Relaxed structures from a DFT study of TaF5 adsorbed on Al-terminated Al3Ta(110) precovered with 3.6 CH3CH(CH2)CH3 per nm²

They can include metastable forms and reference structures, such as a clean host or a free molecule. Learned potentials proposed many of the starting structures, and made any amorphous part.

A slab (Al66C20F5H45Ta19), relaxed in rev-vdW-DF2 with the first 48 atoms held:
155
Lattice="10.8783 0 0 -2.7196 12.8247 0 0 0 30" pbc="T T F"
Al 1.36 2.138 6
Al 4.079 2.138 6
Al 6.799 2.138 6
Al 9.518 2.138 6
Al -1.36 6.412 6
Al 1.36 6.412 6
Al 4.079 6.412 6
Al 6.799 6.412 6
Al -1.36 10.687 6
Al 1.36 10.687 6
Al 4.079 10.687 6
Al 6.799 10.687 6
Al 0 0 7.36
Ta 2.72 0 7.36
Al 5.439 0 7.36
Ta 8.159 0 7.36
Ta 0 4.275 7.36
Al 2.72 4.275 7.36
Ta 5.439 4.275 7.36
Al 8.159 4.275 7.36
Al 0 8.55 7.36
Ta 2.72 8.55 7.36
Al 5.439 8.55 7.36
Ta 8.159 8.55 7.36
Al 1.36 2.138 8.72
Al 4.079 2.138 8.72
Al 6.799 2.138 8.72
Al 9.518 2.138 8.72
Al -1.36 6.412 8.72
Al 1.36 6.412 8.72
Al 4.079 6.412 8.72
Al 6.799 6.412 8.72
Al -1.36 10.687 8.72
Al 1.36 10.687 8.72
Al 4.079 10.687 8.72
Al 6.799 10.687 8.72
Ta 0 0 10.079
Al 2.72 0 10.079
Ta 5.439 0 10.079
Al 8.159 0 10.079
Al 0 4.275 10.079
Ta 2.72 4.275 10.079
Al 5.439 4.275 10.079
Ta 8.159 4.275 10.079
Ta 0 8.55 10.079
Al 2.72 8.55 10.079
Ta 5.439 8.55 10.079
Al 8.159 8.55 10.079
Al 6.797 6.417 11.339
Al 1.372 2.147 11.367
Al 4.085 2.143 11.386
Al 6.806 2.13 11.402
Al 4.069 6.415 11.411
Al 1.362 10.681 11.377
Al 6.795 10.697 11.353
Al 9.539 2.129 11.488
Al 1.357 6.417 11.498
Al 9.508 6.399 11.482
Al -1.363 10.684 11.495
Al 4.082 10.689 11.497
Ta 2.739 0.003 12.716
Ta 8.175 0.006 12.747
Ta 0.035 4.264 12.735
Ta 2.703 8.555 12.736
Ta 8.117 8.565 12.728
Ta 5.43 4.271 12.882
Al 0.012 0.014 12.953
Al 8.219 4.203 12.961
Al 2.703 4.355 13.048
Al 5.412 8.607 12.96
Al 2.76 12.761 13.009
Al -0.045 8.491 13.09
Al 6.859 6.441 13.909
Al 6.782 10.724 13.946
Al 4.015 1.963 14.028
Al 1.359 2.151 13.963
Al 1.34 10.664 13.975
Al 6.877 2.1 14.09
Al 4.056 6.558 14.103
Al 9.505 6.348 14.293
Al 9.601 2.123 14.353
Al 1.361 6.494 14.383
Al -1.368 10.72 14.353
Al 4.069 10.656 14.365
Ta 5.052 4.097 15.688
F 4.303 2.139 15.833
F 6.647 2.697 15.808
F 4.653 6.23 15.79
H 7.128 8.241 16.005
H 6.34 0.176 16.222
F 3.233 4.252 16.177
C 8.893 6.053 16.211
H -2.166 12.284 16.195
H 7.993 5.423 16.268
C 4.346 10.371 16.345
C -1.944 11.201 16.252
H 1.555 1.909 16.366
C 9.646 1.968 16.374
C 1.31 6.483 16.419
H 4.993 9.475 16.431
H 7.967 10.699 16.447
H 0.863 11.524 16.488
H 9.801 0.903 16.628
H -0.106 3.805 16.606
H 1.402 5.41 16.649
H 9.697 5.395 16.578
H 8.613 2.197 16.679
H 0.283 6.756 16.692
H 3.163 7.622 16.738
H 3.366 10.061 16.744
H 5.835 11.89 16.735
H -1.405 8.044 16.849
H 1.238 9.187 16.851
C 7.347 7.909 17.035
F 6.189 4.756 17.052
C 8.732 7.273 17.138
C -0.261 2.861 17.163
C 4.896 11.521 17.195
C 3.904 12.682 17.238
C 1.102 2.207 17.336
H 6.564 7.2 17.345
C 2.261 7.324 17.298
H 2.784 0.008 17.369
H -0.743 9.868 17.44
C 0.269 11.751 17.392
C -1.019 10.934 17.452
C 1.559 8.606 17.731
H 7.276 8.794 17.684
H 7.035 0.731 17.766
H 1.823 2.876 17.828
H 2.981 12.375 17.754
H 1.01 1.285 17.93
H 3.261 5.626 18.258
H 0.662 8.371 18.328
H 2.213 9.245 18.344
H 0.907 11.542 18.264
H 9.065 3.722 18.438
C 10.037 3.216 18.538
C 2.723 6.543 18.534
C 9.002 6.888 18.6
H 5.919 10.218 18.631
C 5.217 11.065 18.623
H -0.877 6.443 18.725
C -1.745 11.184 18.782
H 8.259 6.149 18.939
H 8.246 10.542 18.878
H -2.084 12.229 18.862
H 9.883 2.3 19.133
H -0.164 3.878 19.102
H 4.297 10.736 19.135
H 1.856 6.253 19.152
H 3.393 7.157 19.159
H 5.659 11.882 19.215
H 8.932 7.769 19.259
H -1.082 10.977 19.637

A slab (Al66C20F5H45Ta19, net moment 0.1 μB), relaxed in rev-vdW-DF2 with the first 48 atoms held:
155
Lattice="10.8783 0 0 -2.7196 12.8247 0 0 0 30" pbc="T T F"
Al 1.36 2.138 6
Al 4.079 2.138 6
Al 6.799 2.138 6
Al 9.518 2.138 6
Al -1.36 6.412 6
Al 1.36 6.412 6
Al 4.079 6.412 6
Al 6.799 6.412 6
Al -1.36 10.687 6
Al 1.36 10.687 6
Al 4.079 10.687 6
Al 6.799 10.687 6
Al 0 0 7.36
Ta 2.72 0 7.36
Al 5.439 0 7.36
Ta 8.159 0 7.36
Ta 0 4.275 7.36
Al 2.72 4.275 7.36
Ta 5.439 4.275 7.36
Al 8.159 4.275 7.36
Al 0 8.55 7.36
Ta 2.72 8.55 7.36
Al 5.439 8.55 7.36
Ta 8.159 8.55 7.36
Al 1.36 2.138 8.72
Al 4.079 2.138 8.72
Al 6.799 2.138 8.72
Al 9.518 2.138 8.72
Al -1.36 6.412 8.72
Al 1.36 6.412 8.72
Al 4.079 6.412 8.72
Al 6.799 6.412 8.72
Al -1.36 10.687 8.72
Al 1.36 10.687 8.72
Al 4.079 10.687 8.72
Al 6.799 10.687 8.72
Ta 0 0 10.079
Al 2.72 0 10.079
Ta 5.439 0 10.079
Al 8.159 0 10.079
Al 0 4.275 10.079
Ta 2.72 4.275 10.079
Al 5.439 4.275 10.079
Ta 8.159 4.275 10.079
Ta 0 8.55 10.079
Al 2.72 8.55 10.079
Ta 5.439 8.55 10.079
Al 8.159 8.55 10.079
Al 1.362 2.138 11.376
Al 4.077 2.141 11.428
Al 6.797 2.132 11.401
Al 4.076 6.414 11.381
Al 9.511 6.417 11.358
Al 1.371 10.69 11.363
Al 6.798 10.684 11.36
Al 9.521 2.13 11.458
Al 1.355 6.423 11.499
Al 6.792 6.406 11.504
Al -1.349 10.686 11.481
Al 4.089 10.687 11.494
Ta 2.74 0.007 12.736
Ta -0.017 4.294 12.738
Ta 2.726 8.561 12.748
Ta 8.156 8.561 12.75
Ta 5.46 12.821 12.749
Ta 5.409 4.252 12.802
Al -2.699 12.786 12.906
Al 8.149 4.277 13.042
Al 5.436 8.545 13.025
Al 0.001 8.558 12.99
Al 2.748 12.81 13.003
Al 2.673 4.301 13.072
Al 9.492 6.432 13.946
Al 1.326 2.104 14.007
Al 4.049 6.421 13.98
Al 1.368 10.684 13.958
Al 6.791 10.69 13.958
Al 4.05 2.095 14.106
Al 6.837 2.13 14.052
Al 9.557 2.094 14.187
Al 6.784 6.425 14.347
Al -1.333 10.728 14.317
Al 4.096 10.706 14.336
Al 1.342 6.459 14.356
H 0.764 1.249 15.938
C -0.207 1.805 15.959
F 4.046 1.852 16.035
H 8.926 3.933 16.249
H 7.181 0.077 16.287
H 0.528 3.802 16.303
C 0.676 6.728 16.275
H 0.332 7.779 16.311
H 6.528 8.971 16.288
C 3.841 10.826 16.343
C -1.719 10.959 16.285
H 8.325 11.687 16.295
H 10.012 1.049 16.432
F 6.648 2.357 16.416
H -0.238 6.111 16.388
C 6.772 6.233 16.365
H 7.218 5.227 16.505
H 2.755 10.719 16.499
H 3.39 7.306 16.576
H 0.798 9.908 16.617
H 8.733 10.009 16.649
H 5.716 6.161 16.683
H 8.474 7.484 16.846
H 4.282 9.922 16.795
H -0.075 12.273 16.81
C -0.058 3.04 16.859
F 3.986 4.605 16.928
H 6.443 11.531 16.991
C 4.337 12.103 17.044
Ta 5.092 3.146 17.208
C 9.455 3.637 17.172
C 7.471 7.258 17.267
C 6.655 8.545 17.299
C -0.636 11.429 17.263
H 1.935 5.407 17.416
C 1.586 6.45 17.488
C 2.808 7.366 17.512
C 0.329 10.284 17.544
H 2.505 8.417 17.633
H 2.341 12.785 17.624
H 8.825 2.906 17.704
H 5.65 8.34 17.705
C 5.695 11.898 17.708
H 9.545 4.53 17.805
H 1.664 2.236 17.949
H 7.123 9.31 17.936
H -0.225 9.439 17.985
H 8.794 0.011 18.147
C 3.326 12.6 18.079
C 0.694 2.713 18.152
H 1.131 10.57 18.24
H 3.482 7.109 18.346
H -1.993 12.702 18.413
F 4.11 2.253 18.512
F 6.207 3.906 18.503
H 5.621 11.152 18.517
H 6.4 0.697 18.575
C -1.252 11.91 18.582
H 0.876 3.623 18.745
H 8.222 5.816 18.749
C 7.664 6.76 18.706
H 0.107 2.021 18.777
H -0.065 5.93 18.838
C 0.819 6.583 18.811
H 3.181 11.852 18.876
H 0.471 7.617 18.96
H -1.766 11.074 19.087
H 6.685 6.586 19.184
H 8.206 7.507 19.309
H -0.483 12.301 19.268
H 1.462 6.32 19.668

A slab (Al66C20F5H45Ta19), relaxed in rev-vdW-DF2 with the first 48 atoms held:
155
Lattice="10.8783 0 0 -2.7196 12.8247 0 0 0 30" pbc="T T F"
Al 1.36 2.138 6
Al 4.079 2.138 6
Al 6.799 2.138 6
Al 9.518 2.138 6
Al -1.36 6.412 6
Al 1.36 6.412 6
Al 4.079 6.412 6
Al 6.799 6.412 6
Al -1.36 10.687 6
Al 1.36 10.687 6
Al 4.079 10.687 6
Al 6.799 10.687 6
Al 0 0 7.36
Ta 2.72 0 7.36
Al 5.439 0 7.36
Ta 8.159 0 7.36
Ta 0 4.275 7.36
Al 2.72 4.275 7.36
Ta 5.439 4.275 7.36
Al 8.159 4.275 7.36
Al 0 8.55 7.36
Ta 2.72 8.55 7.36
Al 5.439 8.55 7.36
Ta 8.159 8.55 7.36
Al 1.36 2.138 8.72
Al 4.079 2.138 8.72
Al 6.799 2.138 8.72
Al 9.518 2.138 8.72
Al -1.36 6.412 8.72
Al 1.36 6.412 8.72
Al 4.079 6.412 8.72
Al 6.799 6.412 8.72
Al -1.36 10.687 8.72
Al 1.36 10.687 8.72
Al 4.079 10.687 8.72
Al 6.799 10.687 8.72
Ta 0 0 10.079
Al 2.72 0 10.079
Ta 5.439 0 10.079
Al 8.159 0 10.079
Al 0 4.275 10.079
Ta 2.72 4.275 10.079
Al 5.439 4.275 10.079
Ta 8.159 4.275 10.079
Ta 0 8.55 10.079
Al 2.72 8.55 10.079
Ta 5.439 8.55 10.079
Al 8.159 8.55 10.079
Al 1.354 2.142 11.369
Al 6.793 2.136 11.367
Al -1.355 6.409 11.353
Al 4.083 6.413 11.386
Al -1.36 10.685 11.413
Al 1.358 10.685 11.372
Al 6.798 10.691 11.392
Al 4.072 2.135 11.493
Al 9.51 2.141 11.497
Al 1.367 6.412 11.503
Al 6.809 6.407 11.498
Al 4.077 10.692 11.493
Ta 8.143 0.01 12.742
Ta -0.003 4.279 12.751
Ta 5.436 4.261 12.753
Ta 8.18 8.549 12.762
Ta 2.727 8.566 12.752
Ta -0.025 12.814 12.761
Al 10.851 0.037 12.972
Al 8.163 4.257 13.011
Al 0.02 8.513 12.969
Al 2.707 12.812 12.956
Al 2.716 4.295 13.059
Al 5.45 8.564 13.05
Al -1.347 6.398 13.947
Al 6.799 2.135 13.97
Al 1.348 2.164 13.972
Al 4.082 6.424 13.993
Al -1.379 10.688 14.044
Al 1.332 10.669 13.983
Al 6.808 10.718 14.017
Al 4.06 2.082 14.324
Al 6.797 6.394 14.336
Al 4.093 10.721 14.322
Al 9.513 2.076 14.35
Al 1.369 6.468 14.366
H 0.489 9.081 16.117
H 10.303 0.635 16.239
H 5.178 0.886 16.284
C 9.804 1.622 16.305
C 4.435 1.707 16.284
H 3.502 4.331 16.328
C 7.277 6.284 16.308
C 3.625 10.816 16.293
H 2.553 11.105 16.342
H 8.374 6.153 16.377
C 1.074 6.4 16.372
H 4.863 7.728 16.393
H 6.392 11.245 16.506
H 0.603 2.951 16.63
H 5.76 3.383 16.596
H -0.002 6.231 16.571
H 3.639 9.765 16.637
H 3.515 1.276 16.727
H 9.4 4.301 16.683
H 6.848 5.347 16.715
H 1.564 5.45 16.66
H 7.227 8.405 16.724
H 8.817 1.424 16.766
H 2.552 7.892 16.89
H 4.401 12.739 16.893
C 4.924 2.884 17.134
C -0.274 2.569 17.202
C 6.879 7.465 17.202
C 0.602 8.744 17.163
C 3.8 3.903 17.302
C 1.562 7.559 17.251
C 4.394 11.702 17.284
C 5.362 7.533 17.359
H -0.401 8.454 17.522
C 5.845 11.261 17.467
C 9.745 3.771 17.584
H 2.911 3.422 17.746
H 4.976 6.578 17.746
H 0.944 9.603 17.762
H 5.898 10.248 17.893
H 4.096 4.733 17.961
H 8.849 3.438 18.136
H 5.052 8.325 18.057
H 6.393 11.944 18.134
H 0.915 1.01 18.172
H -0.588 4.489 18.216
H 6.316 1.759 18.393
C 0.266 1.857 18.447
C 5.461 2.443 18.5
H 8.647 7.311 18.476
H 2.644 12.073 18.546
C 7.552 7.362 18.576
C 3.678 11.709 18.642
C 1.733 7.133 18.716
H 2.415 6.275 18.812
H 10.314 1.462 19.055
H 4.68 1.916 19.075
H 0.85 2.543 19.082
H 5.792 3.311 19.095
H 7.218 6.451 19.102
H 0.761 6.838 19.148
H 3.636 10.687 19.054
H 7.31 8.232 19.21
H 2.148 7.961 19.316
H 4.197 12.348 19.375
F -0.711 8.836 20.764
F 1.556 10.134 21.18
Ta 0.502 8.912 22.166
F 1.965 7.774 22.288
F -0.535 7.65 23.117
F 0.236 10.171 23.498

A slab (Al66C20H45Ta18), relaxed in rev-vdW-DF2 with the first 48 atoms held:
149
Lattice="10.8783 0 0 -2.7196 12.8247 0 0 0 30" pbc="T T F"
Al 1.36 2.138 6
Al 4.079 2.138 6
Al 6.799 2.138 6
Al 9.518 2.138 6
Al -1.36 6.412 6
Al 1.36 6.412 6
Al 4.079 6.412 6
Al 6.799 6.412 6
Al -1.36 10.687 6
Al 1.36 10.687 6
Al 4.079 10.687 6
Al 6.799 10.687 6
Al 0 0 7.36
Ta 2.72 0 7.36
Al 5.439 0 7.36
Ta 8.159 0 7.36
Ta 0 4.275 7.36
Al 2.72 4.275 7.36
Ta 5.439 4.275 7.36
Al 8.159 4.275 7.36
Al 0 8.55 7.36
Ta 2.72 8.55 7.36
Al 5.439 8.55 7.36
Ta 8.159 8.55 7.36
Al 1.36 2.138 8.72
Al 4.079 2.138 8.72
Al 6.799 2.138 8.72
Al 9.518 2.138 8.72
Al -1.36 6.412 8.72
Al 1.36 6.412 8.72
Al 4.079 6.412 8.72
Al 6.799 6.412 8.72
Al -1.36 10.687 8.72
Al 1.36 10.687 8.72
Al 4.079 10.687 8.72
Al 6.799 10.687 8.72
Ta 0 0 10.079
Al 2.72 0 10.079
Ta 5.439 0 10.079
Al 8.159 0 10.079
Al 0 4.275 10.079
Ta 2.72 4.275 10.079
Al 5.439 4.275 10.079
Ta 8.159 4.275 10.079
Ta 0 8.55 10.079
Al 2.72 8.55 10.079
Ta 5.439 8.55 10.079
Al 8.159 8.55 10.079
Al 1.364 2.141 11.381
Al 4.087 2.138 11.41
Al 6.806 2.131 11.388
Al 4.072 6.419 11.373
Al 6.794 6.419 11.371
Al 1.357 10.682 11.374
Al 6.795 10.697 11.358
Al 9.528 2.137 11.499
Al 1.354 6.401 11.483
Al 9.508 6.401 11.495
Al -1.36 10.689 11.508
Al 4.079 10.688 11.49
Ta 0.021 4.255 12.738
Ta 2.7 8.538 12.745
Ta 8.113 8.564 12.741
Ta 2.75 0.016 12.759
Ta 8.165 0.001 12.752
Ta 5.446 4.293 12.782
Al 2.725 4.307 12.931
Al 0.014 0.033 12.992
Al 8.197 4.271 13.019
Al 5.401 8.616 12.963
Al 2.745 12.766 13.023
Al -0.04 8.454 13.131
Al 6.792 10.707 13.95
Al 4.102 2.131 14.042
Al 6.808 2.105 14
Al 1.394 2.183 13.995
Al 4.077 6.468 13.989
Al 6.788 6.452 13.966
Al 1.341 10.658 13.964
Al 1.363 6.311 14.305
Al 4.058 10.675 14.345
Al 9.553 2.17 14.361
Al 9.453 6.391 14.393
Al -1.359 10.691 14.368
H 2.64 4.873 16.017
H 6.511 7.34 16.115
C 2.02 5.779 16.175
H 6.424 0.281 16.322
C 4.306 10.407 16.333
C -1.799 10.988 16.332
H 1.334 1.734 16.369
C 9.459 2.095 16.383
C 9.142 6.151 16.397
H 4.896 9.47 16.412
H 1.019 11.366 16.437
H -2.06 12.062 16.416
H 8.679 5.153 16.523
H 3.613 7.222 16.485
H 1.48 8.476 16.547
H 8.14 10.433 16.524
H 8.454 2.505 16.613
H 5.872 11.873 16.601
H 9.414 1.032 16.684
H -0.133 3.796 16.709
H 1.129 5.416 16.72
H -0.716 6.048 16.803
H 3.32 10.169 16.768
H 8.662 8.201 16.921
C 2.76 6.786 17.059
C 6.867 7.053 17.125
C 4.969 11.524 17.146
C -0.37 2.844 17.218
H 6.537 6.019 17.323
C 8.383 7.183 17.252
H -0.489 9.568 17.301
C 4.026 12.718 17.305
C 0.926 2.049 17.351
C 1.836 7.938 17.443
C -0.791 10.623 17.438
C 0.471 11.48 17.39
H 0.229 12.552 17.489
H 6.339 7.721 17.825
H 7.222 0.718 17.856
H 0.754 1.121 17.921
H 1.714 2.63 17.857
H 3.12 12.418 17.855
H 4.03 5.294 18.029
H 0.952 7.549 17.975
H 2.336 8.664 18.102
H 1.163 11.207 18.201
C 3.347 6.112 18.304
H 6.13 10.18 18.421
C 5.43 11.024 18.521
C 9.975 3.179 18.616
H 9.051 3.772 18.555
C 8.767 7.045 18.733
C -1.441 10.74 18.823
H 2.54 5.683 18.921
H 3.905 6.83 18.927
H -1.03 7.177 18.883
H 8.534 10.118 18.894
H -1.739 11.783 19.023
H 8.498 6.043 19.106
H 4.566 10.677 19.114
H 5.937 11.819 19.092
H 9.747 2.253 19.171
H -0.168 3.754 19.203
H 8.245 7.788 19.357
H -0.746 10.427 19.62
